C in place of one Si atom in the top plane of the Si-terminated C49-TiSi2(021) surface (axes a < c < b) was studied in rev-vdW-DF2 (remark: this method missed its lab check on pure metals; the real surface would probably be partly covered by its own adatoms), where its ΔE_f(C_Si) vs. CH4(g) − 2 H2(g) and solid Si equals 2.10 eV and its ΔE_seg (this site minus the equivalent site at 5.4 Å depth) equals -0.79 eV. An In atom (bonded to 5 O; 3.59 Å from the defect) at an O vacancy holding one H (charge -1; as H on metal; the missing O was bonded to 1 In and 3 Zn; nearest metals Zn at 1.6 Å, Zn at 1.8 Å, In at 2.0 Å, Zn at 2.2 Å and Zn at 3.1 Å) in amorphous indium gallium zinc oxide with an atomic ratio of In:Ga:Zn = 5:1:6 was studied in LAK on r2SCAN geometries (remark: such values missed their lab check, which had only other elements; a learned potential made the glass; it may ionize in a larger cell; metals trap two of the electrons, and in HSE06 such forms are almost never as stable as charge +1), where its C_Q(¹¹⁵In) equals -208 MHz. Within PBEsol on r2SCAN geometries, Se on Si's site at the extrinsic stacking fault on (111) in SiC in F-43m (charge 0) (remark: not checked against measurements; the charge may not stay on the guest; a lower structure may be missing) is found to have an E_seg at the site nearest the fault plane, negative for binding of 0.249 eV. the (10-13) twin boundary in WC-type WC was studied in r2SCAN meta-GGA, where its nearest-neighbor C-C distance (shortest) equals 1.52 Å, its smallest distance between an carbon atom and any tungsten atom equals 2.08 Å and its nearest-neighbor W-W distance (shortest) equals 2.69 Å. Within RPBE//rev-vdW-DF2, H transfer from HCOOH* to Me-amd* to form HMe-amd* and HCOO* on Ru(10-15) (HMe-amd: N,N'-dimethylacetamidine, Me-amd: N,N'-dimethylacetamidinate) is found to have an activation energy E_a (reference: reactants adsorbed separately) of 0.50 eV. Within transition-state theory on rev-vdW-DF2//r2SCAN+rVV10, the reaction O-H* + Ru(EtCp)2 → O-Ru(EtCp)* + EtCpH (Ru(EtCp)2 = bis(ethylcyclopentadienyl)ruthenium) at a full inhibitor layer of (dimethylamino)trimethylsilane (bound by SiMe3(NMe2) + H* → SiC3H9* + C2H7N; 2.0 per nm²), less one molecule per cell, on β-Si3N4(0001) with 6.0 OH and 6.0 NH per nm² (1.50 nm² cell, gas at 10 Pa) (remark: not checked against measurements; from a constrained structure, not a true saddle; the slab has a lower form; with estimated vibrations) is found to have a log10 of the net turnover frequency in s⁻¹ at 150 °C, neglecting competing reactions of -15.0, a log10 of the net turnover frequency in s⁻¹ at 250 °C, neglecting competing reactions of -11.1 and a log10 of the net turnover frequency in s⁻¹ at 350 °C, neglecting competing reactions of -8.5. Within one-shot HSE06 on r2SCAN+rVV10 orbitals and geometries, a free-standing (001) slab of monoclinic (P21/c) HfO2 with 6 cation layers (2×1 cell, bare, doped with 2 N for O and 1 O vacancy per 53 Å² cell, dopants in the second cation layer) (remark: the same calculation in r2SCAN+rVV10 missed its lab check) is found to have a dopant E_seg vs. mid-film position (favorable if negative) of -0.004 eV per N. Mo(CO)6 adsorbed on a full inhibitor layer of 2,2,6,6-tetramethyl-3,5-heptanedione (enol) (bound by Hthd + OH* → C11H19O2* + H2O; 1.4 per nm²), less one molecule per cell, on amorphous SiO2 film surface with an areal OH density of 4.1/nm² (cell footprint 1.45 nm², gas pressure set to 10 Pa) was studied in transition-state theory on r2SCAN+rVV10 (remark: not checked against measurements; one patch of a glass that a learned potential made; the slab has a lower form; with estimated vibrations), where its log10 of the equilibrium fractional coverage of the molecular (non-dissociated) precursor state at 250 °C, ignoring its reactions equals -5.2. A Ge(i) center in cobalt disilicide in Fm-3m was studied in LAK + defect scattering theory (remark: not checked against measurements), where its residual resistivity per atomic percent in the dilute limit equals 5.93 μΩ cm per at.%. Within r2SCAN+rVV10, Ga-doped wurtzite AlN with Ga on 8.33% of cation sites (zero stress, one Al44Ga4N48 special quasirandom structure (SQS)) is found to have a c-axis longitudinal speed of sound under open-circuit conditions of 10.82 km/s. Within transition-state theory on optB88-vdW//r2SCAN+rVV10, bis(ethylcyclopentadienyl)ruthenium adsorbed on a full inhibitor layer of pyrrole (bound by pyrrole → C4H4N* + ½ H2; 4.0 per nm²) on bare Cu(111) slab (1.48 nm² surface unit cell) (remark: not checked against measurements; with estimated vibrations) is found to have an E_a(molecular desorption, 250 °C) in the Arrhenius rate law of 1.13 eV, a log10 of the molecular desorption rate constant in s⁻¹ at 150 °C of 4.7, a log10 of the molecular desorption rate constant in s⁻¹ at 250 °C of 7.3 and a log10 of the molecular desorption rate constant in s⁻¹ at 350 °C of 9.1. a single Rh adatom on θ-TaN(0001), with a full layer of NH in the places of the next N (without surface reaction) was studied in DFT (PBEsol) (remark: the same calculation in r2SCAN+rVV10 missed its lab check; an idealized termination), where its energy required to remove the adatom from the surface to vacuum as a free atom equals 2.66 eV. Within r2SCAN with semicore states, the 24 In atoms in am-InGaZnO4 (sample 5, generated by quenching, no defect introduced) (remark: such values missed their lab check, which had only other elements; a learned potential made the glass) is found to have an average magnitude of the ¹¹⁵In quadrupole coupling constant C_Q over all In atoms of 201 MHz, a ⟨abs(C_Q)⟩ of ¹¹⁵In over the 12 sites with 5 In–O bonds each of 194 MHz and a ⟨abs(C_Q)⟩ of ¹¹⁵In over the 11 sites with 6 In–O bonds each of 204 MHz. Within rev-vdW-DF2, cyclo[C(CH3)(SiH3)CHCHCHCH] on Si-terminated PtSi(011) (axes b < a < c) is found to have a zero-point energy change on adsorption (ΔZPE) of 0.02 eV, a net atoms-in-molecules (AIM) charge of the adsorbate of -1.02 e, an adsorption-induced work function shift Δφ for a surface area of 1.58 nm² per adsorbate of -0.47 eV and a highest adsorbate normal-mode frequency (harmonic approximation) of 3107 cm⁻¹. An O atom (bonded to 2 In and 2 Zn at 1.95 to 2.22 Å) in amorphous indium gallium zinc oxide with an atomic ratio of In:Ga:Zn = 1:3:6 (sample 4, generated by quenching, no defect introduced) was studied in LAK on r2SCAN geometries (remark: such values missed their lab check; a learned potential made the glass), where its electric quadrupole coupling constant C_Q of the O-17 nucleus equals 1.91 MHz. Within scalar-relativistic r2SCAN, an isolated system of one neutral phosphorus atom and one neutral antimony atom (most stable electronic state found within the spin-unrestricted approach) is found to have an expectation value of S² at a separation of 0.7 Å of 0.00, an expectation value of S² at a separation of 0.8 Å of 0.00, an expectation value of S² at a separation of 0.9 Å of 0.00, an expectation value of S² at a separation of 1 Å of 0.00, an expectation value of S² at a separation of 1.1 Å of 0.00 and an expectation value of S² at a separation of 1.2 Å of 0.00. the gas-phase dissociation Ta(NtBu)⁺ → Ta + NtBu⁺ (rearranged) was studied in ωB97M-V//ωB97X-D3(BJ) (remark: not checked against measurements; unsure, as CCSD(T) disagrees; a ground state's spin is unsure; spin-contaminated; an atom's spin-orbit lowering may be too small), where its reaction energy for dissociation at 0 K equals 4.63 eV. Within PBE0-D3(BJ)//ωB97X-D3(BJ), the gas-phase dissociation SiF2(NEtMe) → SiF(NEtMe) + F (remark: not checked against measurements) is found to have a bond strength (BDE, 0 K) of 4.48 eV. the first transition state in the aqueous cleavage of the B-O bond of B(OH)2-OSi(OH)3 (a cluster model of borosilicate glass) by water (helped by H2SO4) (3 further explicit waters, etchant at 1 mol/L, its parts already together, associative path; at this point: B-O forms) was studied in B3LYP-D4/C-PCM, where its B(central)–O(leaving) bond length equals 1.422 Å, its absolute value of the imaginary frequency equals 206 cm⁻¹, its B···O distance for the bond being formed equals 2.040 Å and its angle of the bond being formed to the leaving-group bond equals 99 °. CoCp(CO)2 adsorbed on Al/Co-terminated CoAl(110) was studied in RPBE//rev-vdW-DF2 (remark: the same calculation in rev-vdW-DF2 missed its lab check; the program warned about an electronic state), where its E_ads (negative if bound) equals -1.26 eV and its reaction energy to form it from solid cobalt and gaseous CH4, H2O and H2 equals 9.19 eV. Within r2SCAN meta-GGA, an ordered alloy formed by replacing 1 out of every 16 Si atoms with C in silicon in Fd-3m (electrically neutral F-43m cell of Si15C, tensile test along [111], fully relaxed apart from the imposed strain) (remark: the structure may change to another form before the highest stress) is found to have a transverse strain ε_⊥ orthogonal to [1-10] and the load under an applied tensile strain of 20% of -1.8 %, a transverse strain ε_⊥ orthogonal to [1-10] and the load under an applied tensile strain of 22.5% of -1.9 % and a transverse strain ε_⊥ orthogonal to [1-10] and the load under an applied tensile strain of 25% of -2.0 %. the gas-phase reaction Zn(OiPr)2 + H2S → Zn(OiPr)(SH) + iPrOH was studied in transition-state theory on r2SCAN-D4//PBE0-D3(BJ) (remark: not checked against measurements; the reactants first form a complex; the barrier from the reactants' complex may be much higher), where its log10 k_eff (s⁻¹) per molecule at 100 Pa co-reactant pressure and 200 °C equals 4.7, its log10 k_eff (s⁻¹) per molecule at 100 Pa co-reactant pressure and 300 °C equals 4.2 and its log10 k_eff (s⁻¹) per molecule at 100 Pa co-reactant pressure and 400 °C equals 3.9. Within ωB97X-D3(BJ), gaseous AuCl(NH3)⁻ (doublet, in loosely held pieces, anion of: amminechlorogold) is found to have a Hirshfeld charge q(Au) of -0.37 e, a Hirshfeld charge q(Cl) of -0.52 e, a Hirshfeld ρ_s(Au) of 0.83 and a Hirshfeld ρ_s(Cl) of 0.15. Within r2SCAN meta-GGA, the symmetric Σ = 67 (972) [-111] tilt boundary in fcc iridium is found to have a largest cavity radius, center to nearest nucleus of 2.21 Å.